## tetragonal Au2RaF12 (P-4m2), 197Au nuclear gamma resonance (NGR) spectrum
r²SCAN+rVV10 results
quadrupole splitting ΔE_Q of Au: -0.38 mm/s
main component V_zz of the EFG tensor at Au: -3.50 ×10²¹ V/m²
Au quadrupolar asymmetry parameter η_Q: 0.46

## orthorhombic AuHo2 (Pnma), 197Au nuclear gamma resonance (NGR) spectrum
r²SCAN results
quadrupole splitting ΔE_Q of Au: -2.03 mm/s
main component V_zz of the EFG tensor at Au: -17.3 ×10²¹ V/m²
Au quadrupolar asymmetry parameter η_Q: 0.82

## tetragonal SnZnAu2Ba (I-4m2), 197Au nuclear gamma resonance (NGR) spectrum
r²SCAN results
quadrupole splitting ΔE_Q of Au: 2.13 mm/s
main component V_zz of the EFG tensor at Au: 20.0 ×10²¹ V/m²
Au quadrupolar asymmetry parameter η_Q: 0.14

## orthorhombic Sn2AuBa (Cmcm), 197Au nuclear gamma resonance (NGR) spectrum
r²SCAN results
quadrupole splitting ΔE_Q of Au: -0.92 mm/s
main component V_zz of the EFG tensor at Au: -7.85 ×10²¹ V/m²
Au quadrupolar asymmetry parameter η_Q: 0.81

## Zr2IrPd (Amm2), 193Ir Mössbauer spectrum
r²SCAN results
quadrupole splitting ΔE_Q of Ir: 3.07 mm/s
main component V_zz of the EFG tensor at Ir: 19.0 ×10²¹ V/m²
Ir quadrupolar asymmetry parameter η_Q: 0.55

## orthorhombic ZnIrY (Cmcm), 193Ir nuclear gamma resonance (NGR) spectrum
r²SCAN results
quadrupole splitting ΔE_Q of Ir: 2.67 mm/s
main component V_zz of the EFG tensor at Ir: 15.5 ×10²¹ V/m²
Ir quadrupolar asymmetry parameter η_Q: 0.85

## orthorhombic AuK5O2I2 (Pbam), 197Au nuclear gamma resonance (NGR) spectrum
r²SCAN+rVV10 results
quadrupole splitting ΔE_Q of Au: -5.85 mm/s
main component V_zz of the EFG tensor at Au: -55.0 ×10²¹ V/m²
Au quadrupolar asymmetry parameter η_Q: 0.12

## BaIrSnGe (P4/nmm), 193Ir Mössbauer spectrum
r²SCAN results
quadrupole splitting ΔE_Q of Ir: 2.08 mm/s
main component V_zz of the EFG tensor at Ir: 13.5 ×10²¹ V/m²
Ir quadrupolar asymmetry parameter η_Q: 0.00